Calculated properties

r2SCAN (VASP, on a learned potential's structure) gives O hopping along Si⁰-Si²⁺-O at a rough Si(001)/SiO2 interface (entry 20: Si-Si 2.34 Å, Si-O-Si 140°) a ΔE of the hop of 5.77 eV and a migration barrier height ΔEm of 5.91 eV.